First-principles data

- polar orthorhombic (Pca21) ZrO2, clamped to the polar phase's (011) plane at +1% biaxial strain, in its own lowest orientation: PBEsol (remark: not checked against measurements) shortest edge of the pseudocubic cell 5.051 Å, middle edge of the pseudocubic cell 5.078 Å, longest edge of the pseudocubic cell 5.309 Å
- HfO$_2$ in the orthorhombic Pbcn structure with 3.12% Ca and 3.12% Mo substitution on the cation sublattice, fully relaxed Hf$_{30}$CaMoO$_{64}$ supercell, one special quasi-random structure: r2SCAN+rVV10 (remark: not checked against measurements) shortest edge of the pseudocubic cell 4.907 Å, middle edge of the pseudocubic cell 5.205 Å, longest edge of the pseudocubic cell 5.715 Å
- Hf$_{0.5}$Zr$_{0.5}$O$_2$ in the orthorhombic Pbcn structure with 12.5% Al and 6.25% Mo substitution on the cation sublattice, fully relaxed Hf$_{13}$Zr$_{13}$Al$_4$Mo$_2$O$_{64}$ supercell, one special quasi-random structure: PBEsol (remark: not checked against measurements) shortest edge of the pseudocubic cell 4.880 Å, middle edge of the pseudocubic cell 5.120 Å, longest edge of the pseudocubic cell 5.621 Å
- Hf$_{0.5}$Zr$_{0.5}$O$_2$ in the orthorhombic Pbcn structure with 6.25% Ba and 12.5% Ta substitution on the cation sublattice, fully relaxed Hf$_{13}$Zr$_{13}$Ta$_4$Ba$_2$O$_{64}$ supercell, one special quasi-random structure: PBEsol (remark: not checked against measurements) shortest edge of the pseudocubic cell 4.959 Å, middle edge of the pseudocubic cell 5.230 Å, longest edge of the pseudocubic cell 5.662 Å
- ZrO$_2$ + 9.38 at.% Sc + 9.38 at.% V (cation basis), orthorhombic Pbca, antipolar, fully relaxed Zr$_{26}$Sc$_3$V$_3$O$_{64}$ supercell, one special quasi-random structure: PBEsol (remark: not checked against measurements) shortest edge of the pseudocubic cell 4.978 Å, middle edge of the pseudocubic cell 5.042 Å, longest edge of the pseudocubic cell 5.210 Å
- Y-doped antipolar orthorhombic Pbca HfO$_2$ with 6.25% Y on the cation sites and 1.56% charge-compensating O vacancies on the O sites, -3% biaxial strain relative to the polar phase's (111) plane, lowest-energy orientation for this phase, one Hf$_{30}$Y$_2$O$_{63}$ SQS cell: LDA (remark: not checked against measurements) shortest edge of the pseudocubic cell 4.933 Å, middle edge of the pseudocubic cell 4.974 Å, longest edge of the pseudocubic cell 5.118 Å
- polar orthorhombic (Pca21) ZrO2 with Ba on 6.25% of the cation sites and compensating vacancies on 3.12% of the O sites, clamped to the polar phase's (111) plane at 0% biaxial strain, in its own lowest orientation, one quasi-random Zr30Ba2O62 cell: PBEsol (remark: not checked against measurements) shortest edge of the pseudocubic cell 5.047 Å, middle edge of the pseudocubic cell 5.129 Å, longest edge of the pseudocubic cell 5.300 Å
- Hf$_{0.5}$Zr$_{0.5}$O$_2$ in space group Pca2₁ (No. 29), 0% biaxial strain relative to the polar phase's (101) plane, lowest-energy orientation for this phase, one Hf$_{16}$Zr$_{16}$O$_{64}$ SQS cell: r²SCAN (remark: not checked against measurements) shortest edge of the pseudocubic cell 5.051 Å, middle edge of the pseudocubic cell 5.078 Å, longest edge of the pseudocubic cell 5.265 Å